DFT results

crystal	space group	system	method	remark	result
rhombohedral V₆Bi₃Sb	R3m, no. 160	-	DFT-LDA	-	E_form 0.10 eV/atom
orthorhombic Ag₂GeS₃	Cmc2₁, no. 36	(010) face, slab thickness = 3.5 Å	GGA-PBEsol	-	surface energy 0.27 J m-2
monoclinic BiSb₃Se₃Te₃	Cm, no. 8	bromine substituting for selenium (Br_Se) (next to 6 Sb), 1 out of 9	SCAN	doubtful	total spin magnetic moment of the cell 0.029 μ_B; maximum spin magnetic moment on a single atom 0.002 μ_B
monoclinic W₃MoS₆Se₂	Cm, no. 8	atomically thin sheet, layer number N = 1	SevenNet-l3i5+D3(BJ) (machine-learned potential)	-	E_form -0.78 eV/atom
rhombohedral BaPbS₂	R-3m, no. 166	(11-20) face, slab thickness = 4.3 Å	GGA-PBE	-	electron affinity 1.61 eV
GeSb2S2Te2	R3m	sheet, 1 layer	HSE	doubtful	electron affinity 5.17 eV
tetragonal VMnN	I4₁md, no. 109	(110) face, slab thickness = 5.6 Å	GGA-PBE	-	near-Fermi-level density of states (DOS, window half-width ≈ 0.2 eV) 0.856 states/eV per atom; spin polarisation in the vicinity of the Fermi level -22.59 %; maximum spin magnetic moment on a single atom 2.030 μ_B
trigonal Si₃C	P3m1, no. 156	neutral interstitial oxygen (Oᵢ), silicon-rich, 36 atoms/cell	r²SCAN	doubtful: it includes the strain energy of another functional's geometry	E_f -3.14 eV
FeB-type titanium monosilicide	Pnma, no. 62	(100) face, slab thickness = 12.9 Å	GGA-PBEsol	-	near-Fermi-level density of states (DOS, window half-width ≈ 0.2 eV) 0.532 states/eV per atom
Al2O3	R3m	Zn substituting for Al (5-fold site), 1 in 14	GGA-PBE	doubtful: the moment doesn't fit the electron count, so bands are partly filled on this k-mesh	total spin magnetic moment of the cell 0.629 μ_B; maximum spin magnetic moment on a single atom 0.138 μ_B
tetragonal SnSi₂Ge₃	I-4m2, no. 119	(100) face, H-capped slab of thickness 8.1 Å	GGA-PBE	-	ionization potential 4.32 eV
alpha-lithium nitride	-	nickel substituting for lithium (Ni_Li) (6-fold site), 1 out of 24	GGA-PBE	doubtful: it includes the strain energy of another functional's geometry	substitution energy 1.52 eV